Computed values

DFT-HSE06 gives CuPd2Ge (Fm-3m) (lattice parameters set to Pd2CuSn values) a calculated band-gap energy of 0.00 eV.
PET-OMat-S (machine-learned potential) gives CoIr8 (I4/mmm) a min. optical phonon freq. at Γ (imag. as negative) of 109.0 cm⁻¹.